alpha-Ti in #194 (biaxially strained by +0.8% in the (0001) plane) was studied in PET-MAD-S 1.6 (machine-learned potential) (remark: without LO-TO splitting), where its top zone-centre optical mode equals 193 cm⁻¹.
CsCl-type TaMo (in the unit cell of WMo) was studied in MACE-MPA-0 (machine-learned potential) (remark: without LO-TO splitting), where its top zone-centre optical mode equals 225 cm⁻¹.
Experimentally, Ti2O3 (R-3c) has a highest zone-centre phonon of 567 cm⁻¹ (298 K, Eg mode, Raman). Ti₂O₃ in #164 was studied in DFT (PBEsol) (remark: without LO-TO splitting), where its top zone-centre optical mode equals 564 cm⁻¹.
hexagonal TaB₂ (biaxially strained by -1% in the (112̄0) plane) was studied in DFT (r2SCAN) (remark: without LO-TO splitting), where its top zone-centre optical mode equals 838 cm⁻¹.